Calculations on Hf2Ti3CN4 (#160) with PBE yield a V/N of 10.6 Å³/atom.
With r2SCAN, we obtain for Ag3Cu3Sn2 (#6) (+2.4% (001) biaxial strain) an a-axis lattice constant of 4.976 Å, a unit cell dimension b of 4.544 Å, a lattice parameter c of 5.912 Å, a crystallographic density Dx of 9.340 g/cm^3, a mean NN distance of 2.712 Å and a minimum first-shell distance around Cu of 2.630 Å.
Calculations on MnAl3 (#221) with PET-OMat-S (machine-learned potential) yield a bulk elastic modulus of 106 GPa.
Calculations on MgSnN2 (#160) with PW91 yield a formation energy of -0.40 eV/atom.
With PBEsol, we obtain for TaSiC2 (R3m) a lowest zone-center optical phonon frequency (negative if imaginary) of 137.2 cm⁻¹.
With PBE, we obtain for Pd3Ag3Sn2 (#25) (+4.5% [010]/[100] shear strain) a DOS within ~0.2 eV of EF of 0.403 states/eV per atom, an energy relative to the unstrained structure of 2.699 meV atom⁻¹ and a shear stress of 1.135 GPa.
With r2SCAN, we obtain for MnP-type IrSi (Pnma) a DOS within ~0.2 eV of EF of 0.382 states/eV per atom.
With PET-OMat-S (machine-learned potential), we obtain for ScGa4Al3N8 (#6) (remark: without LO-TO splitting) a highest optical phonon frequency at Γ of 751 cm⁻¹.